Formula	Case	Theory	Remark	Result
wurtzite-phase Al0.83Sc0.17N in which 4.17% vacancies on the cation sublattice are compensated by 4.17% vacancies on the nitrogen sublattice	stress-free, one quasi-random Al38Sc8N46 cell, single domain	r2SCAN meta-GGA	-	d33 15.2 pm/V; d31 -5.4 pm/V; d15 -2.6 pm/V; effective d33,f of a film clamped by its substrate, along c 9.73 pm/V
wurtzite AlN doped with 12.5% Sc on the cation sites	stress-free, one quasi-random Al42Sc6N48 cell, single domain	r2SCAN meta-GGA	-	d33 8.2 pm/V; d31 -3.2 pm/V; d15 -2.5 pm/V; effective d33,f of a film clamped by its substrate, along c 5.75 pm/V
wurtzite-phase GaN in which 2.08% vacancies on the cation sublattice are compensated by 2.08% vacancies on the nitrogen sublattice	stress-free, Ga47N47 cell, single domain	DFT (PBEsol)	not checked against measurements; the gap is narrow, which makes responses unsure	d33 2.9 pm/V; d31 -1.7 pm/V; d15 -3.7 pm/V; effective d33,f of a film clamped by its substrate, along c 2.08 pm/V
polar orthorhombic (Pca21) ZrO2 with Sb on 12.5% of the cation sites and compensating vacancies on 3.12% of the O sites	stress-free, one quasi-random Zr28Sb4O62 cell, single domain, axis 1 the long one and 3 along the polarization as counted from fluorite	HSE06 hybrid DFT	not checked against measurements; uncertain, as one strain is very soft; functionals disagree widely	d33 -12.9 pm/V
wurtzite GaN with In on 41.7% of the cation sites	stress-free, one quasi-random Ga28In20N48 cell, single domain	DFT-LDA	the same calculation in r2SCAN+rVV10 missed its lab check	d33 4.7 pm/V; d31 -2.4 pm/V; d15 -5.3 pm/V; effective d33,f of a film clamped by its substrate, along c 3.15 pm/V
wurtzite AlN with Mg on 25% of the cation sites and Ta on 12.5% of the cation sites	stress-free, one quasi-random Al30Mg12Ta6N48 cell, single domain	DFT (PBEsol)	the same calculation in r2SCAN+rVV10 missed its lab check	d33 16.4 pm/V; d31 -5.8 pm/V; d15 -3.4 pm/V; effective d33,f of a film clamped by its substrate, along c 10.27 pm/V
wurtzite AlN with Er on 25% of the cation sites	stress-free, one quasi-random Al36Er12N48 cell, single domain	DFT (PBEsol)	the same calculation in r2SCAN+rVV10 missed its lab check	d33 14.4 pm/V; d31 -6.0 pm/V; d15 -4.4 pm/V; effective d33,f of a film clamped by its substrate, along c 8.44 pm/V
polar orthorhombic (Pca21) Hf0.5Zr0.5O2 with La on 3.12% of the cation sites, Y on 3.12% of the cation sites and compensating vacancies on 1.56% of the O sites	stress-free, one quasi-random Hf15Zr15LaYO63 cell, single domain, axis 1 the long one and 3 along the polarization as counted from fluorite	r2SCAN meta-GGA	not checked against measurements	d33 -2.0 pm/V; d31 -3.0 pm/V; d32 -2.9 pm/V; d15 -3.4 pm/V; d24 7.2 pm/V; effective d33,f of a film clamped by its substrate, along c -3.83 pm/V
polar Pca2₁ phase of Hf0.5Zr0.5O2 with 12.5 cat.% Gd and 12.5 cat.% Nb	stress-free, one quasi-random Hf12Zr12Gd4Nb4O64 cell, single domain, axis 1 the long one and 3 along the polarization as counted from fluorite	DFT (PBEsol)	not checked against measurements; uncertain, as one strain is very soft	d33 -3.2 pm/V; d31 -4.7 pm/V; d32 -2.6 pm/V; d15 -4.2 pm/V; d24 11.0 pm/V
wurtzite Al0.75Sc0.25N doped with 16.7% In on the cation sites	stress-free, one quasi-random Al28Sc12In8N48 cell, single domain	r2SCAN+rVV10	this method missed its lab check	d33 13.1 pm/V; d31 -5.2 pm/V; d15 -3.6 pm/V; effective d33,f of a film clamped by its substrate, along c 7.89 pm/V
wurtzite BeO with Zn on 8.33% of the cation sites	stress-free, one quasi-random Be44Zn4O48 cell, single domain	r2SCAN+rVV10	not checked against measurements	d33 1.2 pm/V; d31 -0.6 pm/V; d15 -0.7 pm/V; effective d33,f of a film clamped by its substrate, along c 0.91 pm/V
Be-doped wurtzite Al0.75Sc0.25N with 6.25% cation substitution and compensating N vacancies on 2.08% of N sites	stress-free, one quasi-random Al33Sc12Be3N47 cell, single domain	r2SCAN meta-GGA	the same calculation in r2SCAN+rVV10 missed its lab check	d33 13.0 pm/V; d31 -4.9 pm/V; d15 -2.4 pm/V; effective d33,f of a film clamped by its substrate, along c 8.29 pm/V
charge-compensated La/Si co-doped polar orthorhombic ZrO2 (Pca2_1) with La on 12.5% and Si on 6.25% of cation sites and vacancies on 3.12% of O sites	stress-free, one quasi-random Zr26La4Si2O62 cell, single domain, axis 1 the long one and 3 along the polarization as counted from fluorite	DFT-LDA	not checked against measurements; the polar phase is strongly distorted; functionals disagree widely	d33 -8.0 pm/V; effective d33,f of a film clamped by its substrate, along c -7.94 pm/V
polar orthorhombic (Pca21) Hf0.5Zr0.5O2 with La on 6.25% of the cation sites, Al on 6.25% of the cation sites and compensating vacancies on 3.12% of the O sites	stress-free, one quasi-random Hf14Zr14La2Al2O62 cell, single domain, axis 1 the long one and 3 along the polarization as counted from fluorite	r2SCAN meta-GGA	not checked against measurements; the polar phase is strongly distorted	d33 -2.5 pm/V; d31 0.1 pm/V; d32 -4.7 pm/V; d15 -3.7 pm/V; d24 16.1 pm/V; effective d33,f of a film clamped by its substrate, along c -4.00 pm/V
Hf0.5Zr0.5O2 (Pca2₁) doped with Ti at 6.25% of the cation sublattice	stress-free, one quasi-random Hf15Zr15Ti2O64 cell, single domain, axis 1 the long one and 3 along the polarization as counted from fluorite	r2SCAN+rVV10	not checked against measurements	d33 -2.6 pm/V; d31 -5.3 pm/V; d32 -2.7 pm/V; d15 -5.1 pm/V; d24 7.5 pm/V; effective d33,f of a film clamped by its substrate, along c -4.72 pm/V
polar Pca2₁ phase of HfO2 with 6.25 cat.% Al and 6.25 cat.% Nb	stress-free, one quasi-random Hf28Al2Nb2O64 cell, single domain, axis 1 the long one and 3 along the polarization as counted from fluorite	HSE06 hybrid DFT	not checked against measurements	d33 -2.1 pm/V; d31 -10.2 pm/V; d32 -1.1 pm/V; d15 -8.8 pm/V; d24 6.3 pm/V; effective d33,f of a film clamped by its substrate, along c -4.20 pm/V
charge-compensated Gd/Ce co-doped polar orthorhombic HfO2 (Pca2_1) with Gd on 6.25% and Ce on 3.12% of cation sites and vacancies on 1.56% of O sites	stress-free, one quasi-random Hf29Gd2CeO63 cell, single domain, axis 1 the long one and 3 along the polarization as counted from fluorite	DFT (PBEsol)	not checked against measurements	d33 -2.1 pm/V; d31 -1.8 pm/V; d32 -2.2 pm/V; d15 -1.8 pm/V; d24 8.1 pm/V; effective d33,f of a film clamped by its substrate, along c -3.47 pm/V
polar Pca2₁ phase of ZrO2 with 6.25 cat.% La and 3.12 cat.% W	stress-free, one quasi-random Zr29La2WO64 cell, single domain, axis 1 the long one and 3 along the polarization as counted from fluorite	HSE06 hybrid DFT	not checked against measurements	d33 -1.6 pm/V; d31 -7.8 pm/V; d32 -2.5 pm/V; d15 -6.8 pm/V; d24 7.6 pm/V; effective d33,f of a film clamped by its substrate, along c -4.17 pm/V
wz-AlN alloyed with P at an anion fraction of 4.17%	stress-free, Al48P2N46 cell, single domain	r2SCAN meta-GGA	the same calculation in r2SCAN+rVV10 missed its lab check	d33 5.0 pm/V; d31 -2.0 pm/V; d15 -2.4 pm/V; effective d33,f of a film clamped by its substrate, along c 3.97 pm/V
polar orthorhombic (Pca21) ZrO2 with Cd on 6.25% of the cation sites and compensating vacancies on 3.12% of the O sites	stress-free, one quasi-random Zr30Cd2O62 cell, single domain, axis 1 the long one and 3 along the polarization as counted from fluorite	DFT (PBEsol)	not checked against measurements	d33 -1.7 pm/V; d31 -1.0 pm/V; d32 -3.7 pm/V; d15 -1.8 pm/V; d24 9.0 pm/V; effective d33,f of a film clamped by its substrate, along c -3.37 pm/V
Be and Ge co-doped wurtzite GaN (8.33% and 8.33% of cation sites, respectively)	stress-free, one quasi-random Ga40Be4Ge4N48 cell, single domain	r2SCAN+rVV10	this method missed its lab check	d33 2.3 pm/V; d31 -1.2 pm/V; d15 -2.7 pm/V; effective d33,f of a film clamped by its substrate, along c 1.68 pm/V
polar orthorhombic (Pca21) ZrO2 with Ba on 3.12% of the cation sites and compensating vacancies on 1.56% of the O sites	stress-free, one quasi-random Zr31BaO63 cell, single domain, axis 1 the long one and 3 along the polarization as counted from fluorite	HSE06 hybrid DFT	not checked against measurements	d33 -1.4 pm/V; d31 -4.5 pm/V; d32 -3.5 pm/V; d15 -4.8 pm/V; d24 6.4 pm/V; effective d33,f of a film clamped by its substrate, along c -3.66 pm/V
wurtzite AlN with Be on 25% of the cation sites and Si on 25% of the cation sites	stress-free, one quasi-random Al24Be12Si12N48 cell, single domain	r2SCAN+rVV10	this method missed its lab check	d33 3.2 pm/V; d31 -1.2 pm/V; d15 -1.2 pm/V; effective d33,f of a film clamped by its substrate, along c 2.64 pm/V
wurtzite Al0.75Sc0.25N with B on 4.17% of the cation sites	stress-free, one quasi-random Al34Sc12B2N48 cell, single domain	DFT (PBEsol)	the same calculation in r2SCAN+rVV10 missed its lab check	d33 18.4 pm/V; d31 -6.7 pm/V; d15 -2.4 pm/V; effective d33,f of a film clamped by its substrate, along c 10.58 pm/V